Compound	Space group	System	Functional	Remark	Result	expt.
Nb4AgLuO12	#2	fixed LuAgV4O12 cell	GGA-PBEsol	-	mean distance to the nearest neighbour 1.862 Å; mean distance from the Nb site to its 5 nearest neighbours 1.934 Å	-
CoPt3Si4	#11	(010) in-plane biaxial strain of +3%, no out-of-plane cell relaxation	DFT-LDA	-	density of states within about 0.4 eV of the Fermi level 0.281 states/eV per atom; energy relative to the unstrained cell 33.27 meV/atom; mean in-plane stress, positive in tension 11.68 GPa	-
IrCoSi4	P4/mmm	-	GGA-PBEsol	doubtful: it includes the strain energy of another functional's geometry	energy of formation -0.56 eV/atom	-
WO3	P4/nmm	-	WC	-	calculated band gap 0.59 eV	WO3 (phase not stated): band gap 2.7 eV (indirect, approximate)
orthorhombic-I hafnium oxide	#61	(001)-plane biaxial strain: -0.8%	GGA-PBEsol	-	longest distance from O to its first shell of neighbours 2.201 Å; strain normal to the (001) plane 0.578 %	-
CaC2-type barium peroxide	-	-	r²SCAN	-	calculated band gap 2.74 eV	-
CrHfN2	#174	fixed HfMoN2 cell	r²SCAN	-	density of states within about 0.4 eV of the Fermi level 0.491 states/eV per atom	-
ordered Cd0.2Hg0.8S	#156	-	PET-OMat-S (machine-learned potential)	-	bulk modulus 51 GPa	-
potassium hexachlorotitanate	#225	fixed Rb2TiCl6 cell	GGA-PBE	-	mean distance to the nearest neighbour 2.643 Å; mean distance from the K site to its 12 nearest neighbours 3.622 Å	-
PtW3S2Se6	#156	[1-100], [0001] shear strain component = +4.5%	PBE+D3(BJ)	-	density of states within about 0.4 eV of the Fermi level 0.232 states/eV per atom; energy relative to the unstrained cell 2.412 meV/atom; shear stress 0.831 GPa	-
NiCo4Fe5	#65	(001)-plane biaxial strain: +1.6%	GGA-PBEsol	-	lattice constant a 4.004 Å; lattice constant b 19.99 Å; lattice constant c 2.759 Å; density 8.627 g/cm³; mean distance to the nearest neighbour 2.423 Å; shortest distance from Fe to its first shell of neighbours 2.420 Å	-
Pt2ZnCoO4	P2/m	-3% biaxial strain in the (100) plane	GGA-PBEsol	-	longest distance from Co to its first shell of neighbours 1.866 Å; strain normal to the (100) plane 3.334 %	-
Sn2GeSeTe2	P-3m1	-	BLYP	-	volume 32.0 Å³/atom	-
ordered Zr0.25Ti0.75Si0.75Ge0.25	#6	-	PET-OMat-S (machine-learned potential)	-	shear modulus (Hill average) 82.81 GPa; Young's modulus (Hill average) 207.0 GPa	-
In2PAs	P3m1	-	DFT-LDA	-	volume 26.0 Å³/atom	-
AlWMo	I4mm	-	GGA-PBEsol	-	lowest optical phonon at the zone centre (negative if imaginary) 166.9 cm⁻¹	-